compound  symmetry  system  method  remark  result
Sc₂Au₃Ag (110) surface  P4mm, tetragonal  7.4 Å film  r²SCAN  -  WF 4.13 eV
SrCa₂TeO₆  R-3, rhombohedral  neutral Sr vacancy (VSr), 40-atom cell  GGA-PBEsol  -  total magnetic moment per cell 2 Bohr magnetons; maximum atom-resolved spin moment 0.263 Bohr magnetons
Y₄AlSe₂ (110) surface  Cmcm, orthorhombic  7.6 Å film  GGA-PBEsol  -  mean density of states in a window of roughly ±0.2 eV centred on EF 0.788 states/eV per atom
CaPtSiGe₂  I4mm, tetragonal  La replacing Ca (LaCa), 20% La  r2SCAN+D3(BJ)-ATM  -  mean density of states in a window of roughly ±0.4 eV centred on EF 0.293 states/eV per atom
MgRuO4  P2/c  -  HSE06  doubtful: it includes the strain energy of another functional's geometry  heat of formation -1.25 eV/atom
MgHg3Zn2Te6  P3m1  neutral Hg interstitial, 36-atom cell  GGA-PBEsol  -  maximum host-atom displacement 0.650 angstrom
Ba2AgSi  -  (11-20) film, about 9 Å thick (on the ordered crystal's own axes)  WC  -  mean density of states in a window of roughly ±0.2 eV centred on EF 0.783 states/eV per atom
Mn₂Au₄Pd₃  C2/m, monoclinic  -  AM05  not the ground state  mean density of states in a window of roughly ±0.4 eV centred on EF 0.454 states/eV per atom; DOS spin polarization near EF -27.39 %; maximum atom-resolved spin moment 3.927 Bohr magnetons
ZrNbTiGe2  Cmmm  -  GGA-PBEsol  -  mean density of states in a window of roughly ±0.4 eV centred on EF 0.642 states/eV per atom; formation energy referenced to the P4/mbm phases of Zr₂TiGe₂ and Nb₂TiGe₂ 3.216 meV/atom
ScIrGa₂ (110) surface  Cmcm, orthorhombic  11.5 Å film  GGA-PBEsol  -  mean density of states in a window of roughly ±0.2 eV centred on EF 0.495 states/eV per atom
MnSb2  Pa-3  (111) surface, 3.7 Å film  GGA-PBEsol  -  magnetization M 1.02 μB per atom
Pt3Bi4Te2  P31m  I substituting for Te, 1 in 6  PET-OMAD-S (machine-learned potential)  -  substitution energy E_sub 0.19 eV
La₂Cu₄GeSb₃  P-4m2, tetragonal  -  HSE06  -  calculated band gap Eg 0.00 eV
ScIr₃B₂  P6/mmm, hexagonal  Mg replacing Sc (MgSc), 25% Mg  HSE06  doubtful: the cells may differ in a second way, such as a distortion that only some of them made, so their differences needn't come from the stated change  mean density of states in a window of roughly ±0.4 eV centred on EF 0.111 states/eV per atom
CoNi₄ (001) surface  I4/m, tetragonal  3.5 Å film  HSE06  doubtful: the cells may be in different spin or electronic states, so their differences needn't come from the stated change  magnetization M 1.21 μB per atom
HfS2  R-3m  sheet, 1 layer  r2SCAN+D3(BJ)  -  calculated Eg^dir 2.412 eV